We ran rev-vdW-DF2 on Al(N(CH3)2)2(EtCp) adsorbed on Al-terminated NiAl(100) (remark: an adsorbate's ring lies on the surface, and has nearly left its metal; some starts fell apart, so it may be short-lived) and found that its length of the Al–N bond in the adsorbed state is 1.98 Å and its d_max(C-N) within the adsorbate is 1.49 Å.